We ran r²SCAN+U on usovite-type Ba2CaCuCr2F14 and found that its distance to the convex hull is 0.0 meV/atom and its crystal density is 4.60 g/cc.